According to PBE, B5N2P2As (space group Cm) has an energy of formation of -0.22 eV/atom.
According to MEAM (force field), Ni2FeMn (space group Pmmm, #47) (biaxially strained by -1.2% in the (001) plane) has a volume of 11.5 Å³/atom.
According to PET-MAD-S 1.6 (machine-learned potential), CoBiO3 (space group P4mm, #99) (pressurized to 5 GPa) has a volume of 10.8 Å³/atom.
According to PBEsol, ordered Cd0.5Hg0.5S0.5Se0.5 (space group R3m, #160) (uniaxial [0001] strain of +0.8%) has a volume of 26.9 Å³/atom.
According to PBE, NiCu11 (space group P-6m2, #187) (remark: doubtful) has a density of states within about 0.4 eV of the Fermi level of 0.423 states/eV per atom.
According to PBE, HfNF (space group F-43m, #216) (uniaxial [111] strain of -1.2%) has a volume of 11.6 Å³/atom.
At the PBE0@PBE level, KNbO3 (space group Amm2) shows a calculated smallest direct gap of 5.296 eV.
According to PBE, Ag2Co2AlGaO6 (space group Pmm2) (+2.4% biaxial strain in the (001) plane, other dimensions held) (remark: not the ground state) has a density of states within about 0.4 eV of the Fermi level of 0.436 states/eV per atom, a spin polarisation near the Fermi level of -89.79 %, a largest spin moment on one atom of 2.423 μB, an energy relative to the unstrained cell of 11.31 meV/atom and a mean in-plane stress, positive in tension of 5.643 GPa.